| Crystal | Space group | Case | Theory | Remark | Result |
|---|---|---|---|---|---|
| Si3H8 adsorbed on Si-terminated NiSi2(111) precovered with 1.7 PF3 per nm² | - | 1.15 nm² cell | rev-vdW-DF2 | - | adsorbate Si–H bond length 1.50 Å; intra-adsorbate Si–Si bond length 2.35 Å |
| amorphous In-Ga-Zn-O (In:Ga:Zn = 2:1:3) | - | O atom (bonded to 2 In and 2 Zn; 3.91 Å from the defect) at interstitial H (charge -1; as a hydroxyl; nearest metals Zn at 2.2 Å, In at 2.4 Å, In at 2.6 Å, Zn at 2.7 Å and Zn at 2.8 Å) | r2SCAN | such values missed their lab check; a learned potential made the glass; it may ionize in a larger cell; metals trap two of the electrons, and in HSE06 such forms are almost never as stable as charge +1 | nuclear quadrupole coupling constant C_Q of ¹⁷O 2.68 MHz; electric field gradient asymmetry parameter 0.19 |
| amorphous In2O3 (in cells of 150 atoms) | - | - | r2SCAN | a learned potential made the glass | average Bader net atomic charge of In 1.93 e; average Bader net atomic charge of O -1.29 e |
| GaP (F-43m) with Si on 1.56% of the P sites (3.9×10²⁰ cm⁻³) | - | periodic array of neutral dopants, at the undoped r2SCAN lattice, no spin-orbit coupling | r2SCAN | not checked against measurements | Fermi level position below the valence band maximum 0.128 eV; E_C − E_F 1.887 eV |
| amorphous In-Ga-Zn-O (In:Ga:Zn = 3:2:1) | - | Zn atom (bonded to 4 O; 2.91 Å from the defect) at interstitial H (charge +1; as a hydroxyl; nearest metals Ga at 2.4 Å, Zn at 2.5 Å, Ga at 2.8 Å, Zn at 2.9 Å and Ga at 3.1 Å) | r2SCAN | not checked against measurements; a learned potential made the glass; without the cell's charged background, about 0.2 eV higher per unit of positive charge; with the core hole its sign may differ | initial-state Zn 1s core-level binding energy shift relative to the Zn average in the defect-free film -0.08 eV; defect-induced initial-state shift in the Zn 1s binding energy of the same atom 0.15 eV |
| indium phosphide | - | interstitial tantalum (Ta_i), ground-state configuration along the migration path | PBEsol | the same calculation in r2SCAN missed its lab check | V_rel (q = +4, E_F = VBM) 33.4 Å^3; relaxation volume of the defect with charge +4, electron chemical potential at the CBM 84.8 Å^3 |
| an extra F atom in amorphous Ti37Al27C36 | - | in one cell, at the most stable site, with nearby atoms Al 1.90, Ti 2.14, Ti 2.38 Å away | r2SCAN | a most stable site has a host atom moved to another place, and a lower one may have been missed; a learned potential made the glass | Bader effective charge of F -0.93 e; estimated fluorine partial volume v_F -1.5 Å^3; displacement of the most displaced host atom (C) 3.39 Å |
| tetragonal strontium titanate | No. 140 | vacancy-magnesium pair (VO–MgTi), charge +1, spin 1/2, on the O site with 4 Sr and 2 Ti at a mean 2.49 Å, about C1 symmetry, nucleus: O with 2 Ti at 1.95 to 2.23 Å and 3 Sr at 2.63 to 2.89 Å, with the most spin, mean of 2 alike | HSE06 | this charge is never the stable one; some of the distortion may be the host's own | local p-channel spin population (PAW-sphere projection) 0.406 electrons |
| amorphous In-Ga oxide (In:Ga = 3:1) | - | O atom (bonded to 3 In and 1 Ga; 2.45 Å from the defect) at an O vacancy (charge +2; the missing O was bonded to 2 In and 2 Ga; nearest metals Ga at 2.0 Å, Ga at 2.1 Å, In at 2.6 Å, In at 2.7 Å and In at 3.6 Å) | LAK on r2SCAN geometries | such values missed their lab check; a learned potential made the glass | nuclear quadrupole coupling constant C_Q of ¹⁷O 2.70 MHz |
| gaseous IrCp(CO)(NCMe)⁻ | - | doublet, anion of: (acetonitrile)(carbonyl)(cyclopentadienyl)iridium | ωB97X-D3(BJ) | - | shortest Ir–C bond length (central atom to ligand) 1.799 Å; maximum Ir–C distance (central atom to ligand) 2.340 Å; Ir–N distance 2.888 Å; C–Ir–Cp bond angle 143 °; angle C-Ir-N 113 °; Cp–Ir–N bond angle 104 ° |
| the reaction Al(C2H5)3* → Al(C2H5)2* + C2H5* on Al/Ir-terminated IrAl(110) precovered with 3.9 C2H5 per nm² | - | 1.02 nm² cell | rev-vdW-DF2 | this method missed its lab check on clean surfaces' barriers; an adsorbed state may be short-lived; it may split as it lands | activation energy (E_a) relative to the adsorbed reactant state 0.18 eV |
| Fe_5 cluster on β-Si3N4(10-10) with 4.5 NH2 and 4.5 NH groups per nm² | - | lowest-energy isomer identified, without surface reaction | r2SCAN+rVV10 | this method missed its lab check; may include a change of the surface itself; rests on an intact structure that is metastable against reacting with the surface | per-atom dissociation energy of the supported cluster into isolated adatoms 1.51 eV |
| interstitial carbon near the 4H-SiC(0001)/Al2O3 interface | - | 0.5 Å into the amorphous Al2O3 from interface 2, the C face, (000-1), of 4H-SiC against Al2O3, bonded to 1 C + 3 Si at charge +2, bonded to 2 Al + 1 C + 1 Si at charge -4, Fermi level at the VBM of 4H-SiC, against graphite | HSE06 | one site in one model; includes a wider rearrangement of the stack; involves a charge that breaks a bond of the interface's own; the defect moves or rebonds away from this site; not checked against measurements | formation energy of the defect with charge q = -4 10.79 eV |
| amorphous SiO2 with 4.1 OH per nm² | - | etch step (*O)SiF3 + CHF3(g) → *OCHF2 + SiF4(g) (CHF3 breaking the last Si-O back bond; once the site has reacted with 2 HF), at the Si that starts bonded to F at 1.56, F at 1.57, F at 1.57 and O at 1.60 Å, whose 1.60 Å bond breaks, 1.45 nm² cell | HSE06-D3(BJ)//r2SCAN+rVV10 with a CCSD(T) cluster correction | not checked against measurements; a better way to the gas may need less; one patch of a glass that a learned potential made; one site of one small amorphous model; the surface is metastable, as it has a lower form | energy required to desorb the volatile reaction product 0.30 eV |
| bare θ-TaN(0001), ending in Ta | - | F atom (bonded to 3 Ta of the surface; one of 2 alike) of reacted MoF6 (split into F4Mo (on Ta) and 2 × F (on Ta)), coverage 1.12 per nm² | r2SCAN+rVV10 | the surface is metastable, as it has a lower form; other products may be lower | minimum adsorbate–substrate bond length d(F–Ta) 2.09 Å; max. F-Ta bond length (adsorbate-substrate) 2.34 Å; z − z(top heavy atom of the adsorbate-free surface) 1.3 Å |
| tantalum carbide | No. 225 | vacancy-mediated rhodium diffusion, occupying the C lattice site, associated with a missing C atom | optB86b-vdW on r2SCAN geometries | the same calculation in r2SCAN missed its lab check | activation energy of diffusion at a fixed vacancy concentration 2.91 eV |
| the gas-phase protolysis RuOF3I + HI → RuOF2I2 + HF | - | - | PBE0-D3(BJ)//ωB97X-D3(BJ) | the same calculation in ωB97M-V missed its lab check on activation energies | enthalpic barrier at 298 K from infinitely separated reactants along the singlet reaction path 24.7 kJ/mol |
| adsorbed CO on the mixed Al/Co-terminated (110) surface of CoAl with a CO precoverage of 6.6 per nm² | - | lateral cell area: 0.91 nm² | rev-vdW-DF2 | - | shortest interfacial C–Co bond, adsorbate C to surface Co 1.75 Å; adsorbate C–O bond length 1.16 Å |
| (-111) surface of monoclinic HfO2, originally clean, then Cl-substituted (O replaced by 2 Cl, 0.8 per nm²) | - | recoil ejection of HfCl from the surface, Hf at z_top − 1.77 Å (z_top = highest atom), HfCl kicked as one unit along the outward normal with its shared ligands, bonded to the surface via 5 Hf-O, 1 Hf-Cl and 1 Cl-Hf, A = 1.31 nm², T = 0 K, 19.6 eV recoil, single trajectory, fragment = kicked atoms + ligands that went with them − any that came off | r2SCAN molecular dynamics | may be off, as the trajectory didn't conserve energy well | Δz of the departing fragment at 13.9 fs 0.57 Å; Δz of the departing fragment at 25.55 fs 1.02 Å; Δz of the departing fragment at 41.04 fs 1.54 Å; Δz of the departing fragment at 57.25 fs 2.02 Å; Δz of the departing fragment at 77.99 fs 2.51 Å; Δz of the departing fragment at 108.08 fs 3.00 Å |
| Ti2AlC | No. 194 | N bound to the Ti vacancy, N adjacent to 2 Al and 2 Ti, one Al_Ti antisite formed by Al vacating its own site | r2SCAN | not checked against measurements; the lone vacancy reconstructs, with one Al atom moved from its own site to a site of Ti | binding energy of interstitial nitrogen to the vacancy excluding ZPE (positive for attraction) 0.17 eV; interstitial N–vacancy binding energy including zero-point energy (positive = attractive) 0.19 eV |
| anatase TiO2 | I41/amd | Mg on Ti's site, net spin 2 μB at charge +2 and 1 μB at charge +1 | DD-r2SCAN | the same atoms are lower as another defect; from an extrapolated curve; such values missed their lab check | Franck–Condon energy E_FC in final charge state +2, from the ground-state geometry of initial charge state +1 1.25 eV; electron–phonon coupling strength (Huang–Rhys factor) in charge state +2, from the geometry of charge state +1 27 |
| MeOH adsorbed on Si(111), with one OH on each top Si atom | - | molecular adsorbate, areal density 0.87 nm⁻² | RPBE-D3//r2SCAN+rVV10 | not checked against measurements; an idealized termination | electronic adsorption energy ΔE_ads, exothermic negative -0.69 eV |
| N_O-F complex near the a-SiO2/a-InGaZnO4 interface | - | in the amorphous InGaZnO4, 3.0 Å away from interface 1 | HSE06 | one site in one model; its depth differs with its charge; this method missed its lab check | Fermi-contact term A_iso for N-14, atom of highest spin density, q = +3 15.7 MHz |
| gas-phase dissociation GeMe3(dmp) → GeMe3 + dmp | - | dmp: 3-dimethylaminopropyl | ωB97M-V//ωB97X-D3(BJ) | not checked against measurements | D_0 3.34 eV |